Relaxed structures from a DFT study of ZrCp(NMe2)3 adsorbed on a free monolayer of WS2

They can include metastable forms and reference structures, such as a clean host or a free molecule. Learned potentials proposed many of the starting structures, and made any amorphous part.

A slab (C11H23N3S32W16Zr), relaxed in r2SCAN+rVV10 with the first atom held:
86
Lattice="12.6823 0 0 -6.3411 10.9832 0 0 0 27" pbc="T T F"
S 1.585 0.915 5
S 4.753 0.914 5.001
S 7.921 0.914 5
S 11.094 0.913 4.998
S -0.002 3.662 4.999
S 3.167 3.661 5.002
S 6.335 3.66 4.999
S 9.508 3.661 4.996
S -1.589 6.408 4.999
S 1.582 6.407 5.003
S 4.749 6.407 5.001
S 7.922 6.408 4.998
S -3.174 9.152 5.002
S -0.004 9.154 5.003
S 3.165 9.153 5.005
S 6.336 9.154 5.002
W -0.004 1.831 6.56
W 3.169 1.83 6.563
W 6.336 1.83 6.564
W 9.509 1.831 6.559
W -1.589 4.576 6.56
W 1.581 4.576 6.565
W 4.752 4.577 6.564
W 7.922 4.575 6.558
W -3.175 7.321 6.564
W -0.004 7.323 6.563
W 3.166 7.323 6.567
W 6.336 7.322 6.561
W -4.758 10.067 6.563
W -1.59 10.067 6.565
W 1.579 10.068 6.567
W 4.751 10.069 6.565
S 1.579 0.917 8.119
S 4.751 0.912 8.13
S 7.926 0.92 8.121
S 11.093 0.918 8.125
S -0.005 3.66 8.125
S 3.167 3.66 8.128
S 6.338 3.663 8.124
S 9.507 3.662 8.123
S -1.587 6.405 8.121
S 1.579 6.407 8.128
S 4.753 6.407 8.127
S 7.918 6.403 8.12
S -3.173 9.151 8.129
S -0.008 9.151 8.131
S 3.165 9.155 8.13
S 6.337 9.151 8.126
H 6.345 1.804 10.428
H -3.113 6.906 10.365
H -4.746 10.21 10.559
H 1.024 10.585 10.57
H 2.918 1.545 10.742
H -4.275 8.059 11.028
H -0.773 6.919 11.171
C -3.432 7.419 11.285
C 5.948 1.664 11.445
H 5.025 2.238 11.524
C -4.453 10.701 11.475
C 2.58 0.943 11.572
C 0.624 10.507 11.592
N 5.73 0.27 11.743
H 0.478 9.443 11.797
N -2.346 8.17 11.869
H -3.794 6.632 11.967
H 6.686 2.111 12.131
C -1.222 7.277 12.111
H 1.406 10.872 12.277
Zr -2.165 10.137 12.541
H -1.541 6.388 12.676
H -0.445 7.769 12.699
C -4.69 10.225 12.788
C 2.776 1.228 12.944
H -5.189 9.303 13.049
H 3.289 2.088 13.35
C 2.195 0.179 13.697
H 6.349 0.405 14.438
N -1.32 9.769 14.392
H -2.562 8.106 14.712
H 2.182 0.102 14.774
C -0.42 10.642 15.111
C -1.886 8.763 15.266
H 0.409 10.076 15.563
H -1.101 8.133 15.711
H 5.414 0.191 15.932
H -2.452 9.207 16.101

A slab (C11H23N3S32W16Zr), relaxed in r2SCAN+rVV10 with the first atom held:
86
Lattice="12.6823 0 0 -6.3411 10.9832 0 0 0 27" pbc="T T F"
S 1.585 0.915 5
S 4.753 0.916 4.996
S 7.928 0.916 4.995
S 11.096 0.916 4.998
S 0 3.664 4.997
S 3.171 3.663 5
S 6.341 3.667 4.998
S 9.511 3.664 5
S -1.587 6.41 5.001
S 1.586 6.41 5
S 4.757 6.411 5.003
S 7.925 6.411 5.004
S -3.174 9.154 5.002
S 0 9.153 4.998
S 3.173 9.154 5.001
S 6.341 9.155 5.006
W 0 1.832 6.558
W 3.17 1.831 6.563
W 6.341 1.833 6.554
W 9.512 1.833 6.561
W -1.585 4.578 6.561
W 1.585 4.578 6.56
W 4.756 4.579 6.562
W 7.926 4.579 6.563
W -3.171 7.324 6.565
W 0 7.324 6.563
W 3.17 7.324 6.564
W 6.341 7.326 6.568
W -4.756 10.071 6.567
W -1.585 10.069 6.56
W 1.585 10.069 6.56
W 4.755 10.072 6.565
S 1.582 0.92 8.129
S 4.761 0.916 8.117
S 7.923 0.917 8.118
S 11.099 0.923 8.124
S 0 3.658 8.12
S 3.17 3.664 8.123
S 6.34 3.66 8.124
S 9.512 3.663 8.124
S -1.585 6.408 8.126
S 1.584 6.408 8.126
S 4.754 6.408 8.128
S 7.927 6.408 8.129
S -3.169 9.156 8.127
S 0 9.155 8.124
S 3.168 9.156 8.126
S 6.34 9.158 8.133
H 3.336 1.565 10.335
H 9.374 1.64 10.399
H 4.31 10.594 10.559
H -1.318 4.448 10.743
H 1.357 4.453 10.678
H -4.25 10.444 10.872
C 3.085 1.939 11.339
H 3.013 3.023 11.278
C 9.69 1.894 11.423
H 9.677 2.98 11.517
C -0.664 4.419 11.602
C 0.747 4.418 11.568
C 4.621 10.89 11.574
N 10.992 1.35 11.721
H 5.604 10.444 11.75
N 1.866 1.346 11.832
C -4.319 10.885 11.88
H 3.943 1.688 11.985
H 8.919 1.482 12.095
H 3.915 10.423 12.279
H -5.151 10.411 12.406
H -3.399 10.607 12.418
Zr 0.062 2.12 12.532
C 1.218 4.348 12.902
C -1.068 4.348 12.957
H 2.252 4.316 13.211
H -2.086 4.317 13.318
C 0.095 4.311 13.762
N -0.014 1.129 14.345
H 10.583 0.918 14.418
H 2.062 1.222 14.64
H 0.121 4.251 14.84
C 11.453 0.839 15.074
C 1.148 1.012 15.201
H 5.131 10.804 15.492
H -5.107 10.98 15.618
H 11.303 1.529 15.921
H 1.106 1.706 16.056

A slab (C11H23N3S32W16Zr), relaxed in r2SCAN+rVV10 with the first atom held:
86
Lattice="12.6823 0 0 -6.3411 10.9832 0 0 0 27" pbc="T T F"
S 1.585 0.915 5
S 4.759 0.912 4.996
S 7.933 0.912 4.999
S 11.1 0.913 5.003
S 0.003 3.659 5.002
S 3.17 3.658 4.996
S 6.347 3.659 4.992
S 9.516 3.659 5
S -1.579 6.405 5.002
S 1.589 6.404 5.005
S 4.757 6.408 4.996
S 7.93 6.407 4.999
S 0.005 9.148 5.001
S 3.174 9.149 5.002
S -3.166 9.151 4.997
S 6.343 9.152 4.999
W 0.002 1.829 6.564
W 3.174 1.828 6.56
W 6.345 1.828 6.556
W 9.515 1.829 6.564
W -1.583 4.575 6.564
W 1.59 4.572 6.565
W 4.758 4.574 6.552
W 7.93 4.575 6.559
W -3.166 7.322 6.561
W 0.005 7.319 6.567
W 3.175 7.319 6.566
W 6.342 7.32 6.561
W -4.752 10.066 6.558
W -1.581 10.065 6.561
W 1.589 10.066 6.563
W 4.759 10.066 6.565
S 1.589 0.912 8.123
S 4.763 0.914 8.12
S 7.927 0.915 8.125
S 11.099 0.913 8.128
S 0.001 3.659 8.126
S 3.182 3.659 8.123
S 6.34 3.66 8.114
S 9.512 3.661 8.127
S -1.583 6.405 8.127
S 1.591 6.402 8.132
S 4.76 6.395 8.123
S 7.93 6.407 8.12
S -3.167 9.152 8.124
S 0.003 9.152 8.127
S 3.172 9.151 8.126
S 6.349 9.152 8.122
H 4.775 8.19 10.345
H 3.199 1.721 10.464
H 1.674 3.588 10.502
H 7.146 5.249 10.591
H 6.393 2.703 10.912
H 6.169 7.303 10.968
H 2.524 7.634 11.111
C 5.214 7.746 11.253
C 3.478 1.965 11.502
C 2.004 3.82 11.527
C 6.968 4.756 11.536
H 4.494 1.609 11.67
C 6.576 3.412 11.706
H 1.9 4.901 11.659
N 3.366 3.38 11.758
N 4.324 6.776 11.843
H 5.414 8.586 11.938
H 2.802 1.385 12.15
C 3.026 7.394 12.062
H 1.296 3.33 12.214
Zr 4.598 4.835 12.565
H 2.368 6.746 12.644
H 3.129 8.338 12.62
C 7.075 5.347 12.818
H 7.347 6.372 13.025
C 6.437 3.167 13.091
H 6.134 2.235 13.547
C 6.751 4.363 13.781
H 2.674 3.162 14.413
N 3.629 5.026 14.38
H 4.473 6.922 14.704
H 6.732 4.502 14.852
C 2.894 3.998 15.081
C 3.92 6.149 15.245
H 1.939 4.384 15.469
H 2.996 6.609 15.629
H 3.454 3.604 15.944
H 4.519 5.854 16.122

A slab (C11H23N3S32W16Zr), relaxed in r2SCAN+rVV10 with the first atom held:
86
Lattice="12.6823 0 0 -6.3411 10.9832 0 0 0 27" pbc="T T F"
S 1.585 0.915 5
S 4.758 0.916 5.001
S 7.929 0.917 5.001
S 11.099 0.917 5
S 0.002 3.665 5
S 3.171 3.662 4.996
S 6.347 3.662 4.995
S 9.514 3.664 5
S -1.584 6.413 5.004
S 1.587 6.41 5.003
S 4.758 6.413 4.998
S 7.93 6.412 5.003
S -3.168 9.155 5.005
S 0.001 9.154 5.004
S 3.172 9.155 5.002
S 6.344 9.156 5.001
W 0.002 1.833 6.562
W 3.171 1.832 6.561
W 6.344 1.833 6.561
W 9.514 1.833 6.563
W -1.585 4.58 6.562
W 1.588 4.578 6.563
W 4.761 4.578 6.553
W 7.928 4.579 6.562
W -3.169 7.326 6.568
W 0.002 7.325 6.568
W 3.173 7.324 6.565
W 6.343 7.326 6.564
W -4.755 10.072 6.565
W -1.584 10.071 6.566
W 1.587 10.071 6.564
W 4.759 10.07 6.564
S 1.584 0.919 8.128
S 4.758 0.92 8.125
S 7.928 0.919 8.126
S 11.102 0.917 8.123
S -0.002 3.664 8.123
S 3.18 3.665 8.117
S 6.342 3.664 8.122
S 9.513 3.664 8.126
S -1.584 6.408 8.129
S 1.589 6.407 8.129
S 4.759 6.403 8.12
S 7.926 6.409 8.128
S -3.17 9.158 8.132
S 0.002 9.156 8.129
S 3.172 9.157 8.127
S 6.344 9.159 8.127
H 1.825 3.006 10.369
H 5.064 8.011 10.375
H 3.091 0.934 10.61
H 7.493 8.155 10.66
H 9.838 0.16 10.774
H 11.087 2.524 10.774
C 1.438 2.866 11.39
H 0.46 3.341 11.44
C 4.934 8.445 11.38
H 3.998 9.001 11.379
C 10.188 0.69 11.648
C 2.705 0.893 11.641
C 10.846 1.936 11.648
N 1.378 1.469 11.742
C 7.272 8.491 11.686
N 6.054 9.278 11.744
H -4.547 9.056 12.045
H -3.624 10.831 11.958
H 2.123 3.417 12.056
H 4.827 7.592 12.07
H 3.425 1.432 12.277
H 7.194 7.588 12.311
Zr -0.105 0.226 12.512
C 10.09 0.246 12.989
C 11.156 2.268 12.989
H -1.009 3.156 13.323
H 3.308 10.3 13.322
C 10.682 1.226 13.82
N -5.511 10.729 14.292
H 1.882 1.553 14.461
H 6.232 8.864 14.491
H 10.771 1.179 14.895
C 1.602 0.691 15.07
C 6.806 9.576 15.087
H 2.526 0.231 15.452
H -4.983 9.057 15.468
H 1.045 1.06 15.947
H 6.2 9.853 15.965

A slab (C11H23N3S32W16Zr), relaxed in r2SCAN+rVV10 with the first atom held:
86
Lattice="12.6823 0 0 -6.3411 10.9832 0 0 0 27" pbc="T T F"
S 1.585 0.915 5
S 4.755 0.916 4.999
S 7.927 0.915 5.001
S 11.096 0.917 4.998
S -0.001 3.662 5
S 3.17 3.661 4.999
S 6.341 3.662 4.997
S 9.513 3.662 4.999
S -1.586 6.408 5.004
S 1.584 6.408 5.002
S 4.755 6.408 5
S 7.928 6.409 5
S -3.171 9.152 5
S 0 9.151 5.002
S 3.167 9.151 4.998
S 6.341 9.151 4.997
W -0.001 1.831 6.562
W 3.17 1.831 6.563
W 6.34 1.831 6.56
W 9.512 1.832 6.563
W -1.586 4.576 6.564
W 1.586 4.577 6.561
W 4.754 4.577 6.56
W 7.927 4.577 6.56
W -3.171 7.322 6.567
W -0.001 7.322 6.566
W 3.17 7.323 6.564
W 6.342 7.322 6.563
W -4.758 10.068 6.561
W -1.585 10.07 6.561
W 1.585 10.068 6.564
W 4.754 10.067 6.556
S 1.584 0.915 8.126
S 4.756 0.917 8.125
S 7.926 0.917 8.126
S 11.095 0.91 8.12
S 0.002 3.663 8.122
S 3.171 3.662 8.125
S 6.339 3.662 8.117
S 9.51 3.664 8.127
S -1.586 6.404 8.131
S 1.585 6.406 8.127
S 4.757 6.406 8.126
S 7.926 6.404 8.128
S -3.172 9.159 8.12
S -0.002 9.153 8.128
S 3.171 9.154 8.125
S 6.337 9.154 8.121
H -1.309 2.635 10.385
H 7.904 8.245 10.414
H 7.7 2.853 10.626
H -2.363 7.986 10.566
H 6.384 5.178 10.758
H 9.8 2.198 11.057
H -0.126 4.639 11.229
C 10.778 2.604 11.311
C 7.817 7.857 11.441
C 7.423 3.372 11.532
H 6.85 7.362 11.529
C 6.724 4.595 11.601
C -2.507 7.633 11.598
N -3.783 6.961 11.761
H -1.67 6.966 11.826
N -2.003 3.912 11.915
H 11.285 1.887 11.978
H -4.869 8.737 12.105
C -0.665 4.425 12.166
H -2.422 8.509 12.259
Zr 9.071 5.067 12.581
H -0.061 3.693 12.725
H -0.695 5.339 12.762
C 7.702 2.949 12.855
C 6.569 4.934 12.966
H 8.236 2.053 13.135
H 6.089 5.822 13.352
C 7.167 3.912 13.742
N -2.87 5.637 14.424
H -3.562 7.613 14.434
H -2.095 3.717 14.777
H 7.216 3.881 14.821
C -3.146 6.873 15.12
C -2.305 4.646 15.315
H -2.23 7.294 15.563
H -1.358 4.997 15.753
H -3.862 6.733 15.946
H 9.704 4.408 16.154
